Calculated properties

| Formula | Symmetry | Method | Remark | Result |
|---|---|---|---|---|
| Sn2Cu5Au | I4/mmm | DFT-r2SCAN | - | density 10.43 g/cm³; mean distance to the nearest neighbour 2.744 Å; lattice constant a 5.631 Å; lattice constant c 7.552 Å; mean distance from the Sn site to its 12 nearest neighbours 2.768 Å |
| SnZnLa2 | Pmm2 | SOGGA | doubtful: it relaxed to a cell whose proportions differ from the given one's by over 8% | volume 26.1 Å³/atom |
| FrRbKH3 | C2/m | DFT-PBEsol | - | volume 26.6 Å³/atom |
| PbIr6Ge5 | R32 | DFT-PBEsol | - | formation energy -0.21 eV/atom |